diamond cubic Si, Os$_{i}$, charge -1, spin 1/2, about D2d symmetry, nucleus: Si with 4 Si at 2.30 to 2.39 Å and 1 Os at 2.46 Å, 2.46 Å from the atom with the most spin, mean of 4 alike by PBEsol on HSE06 geometries (remark: the isotropic part lacks core polarization) -> Fermi-contact hyperfine coupling a for silicon-29 -8.35 MHz, ²⁹Si anisotropic HFCC A$_{aniso}$ (A∥ = A$_{iso}$ + 2A_aniso) -8.26 MHz
zinc-blende GeSi (F-43m), C$_{i}$, an ordered alloy, charge +1, spin 1/2, about C2v symmetry, nucleus: Si with 4 Ge at 2.33 to 2.41 Å, 3.49 Å from the atom with the most spin, mean of 2 alike by DD-PBE0 on HSE06 geometries (remark: sensitive to the k-mesh; rough, as it's sensitive to the k-mesh; the isotropic part lacks core polarization) -> Fermi-contact hyperfine coupling a for silicon-29 -30.9 MHz, ²⁹Si anisotropic HFCC A$_{aniso}$ (A∥ = A$_{iso}$ + 2A_aniso) -3.52 MHz
Si2N2O (Cmc21), F on O's site next to a vacancy of Si, charge -1, spin 1, about C1 symmetry, nucleus: Si with 1 O at 1.62 Å and 3 N at 1.69 to 1.74 Å, 3.41 Å from the atom with the most spin by HSE (remark: the isotropic part lacks core polarization) -> Fermi-contact hyperfine coupling a for silicon-29 17.2 MHz, ²⁹Si anisotropic HFCC A$_{aniso}$ (A∥ = A$_{iso}$ + 2A_aniso) -0.93 MHz
4H-SiC (P63mc), As on Si's site next to interstitial N, 4H polytype, charge +1, spin 1/2, on the quasi-cubic site of Si, about C1 symmetry, nucleus: Si with 1 N at 1.72 Å and 3 C at 1.84 to 1.91 Å, 2.52 Å from the atom with the most spin, mean of 2 alike by r2SCAN on HSE06 geometries (remark: the isotropic part lacks core polarization) -> Fermi-contact hyperfine coupling a for silicon-29 -76.3 MHz, ²⁹Si anisotropic HFCC A$_{aniso}$ (A∥ = A$_{iso}$ + 2A_aniso) -5.02 MHz
beta-Si3N4 (P63/m), Ti on Si's site next to interstitial H, charge 0, spin 1/2, about Cs symmetry, nucleus: Si with 4 N at 1.67 to 1.75 Å, 3.02 Å from the atom with the most spin, mean of 2 alike by DD-PBE0 on HSE06 geometries (remark: the isotropic part lacks core polarization) -> Fermi-contact hyperfine coupling a for silicon-29 -14.3 MHz, ²⁹Si anisotropic HFCC A$_{aniso}$ (A∥ = A$_{iso}$ + 2A_aniso) -1.26 MHz
α-quartz SiO2 (P3221), Ir on Si's site, charge -3, spin 1, about C1 symmetry, nucleus: Si with 4 O at 1.56 to 1.65 Å, 3.36 Å from the atom with the most spin by r2SCAN on HSE06 geometries (remark: the ground state is unsure; the isotropic part lacks core polarization) -> Fermi-contact hyperfine coupling a for silicon-29 -5.99 MHz, ²⁹Si anisotropic HFCC A$_{aniso}$ (A∥ = A$_{iso}$ + 2A_aniso) -1.09 MHz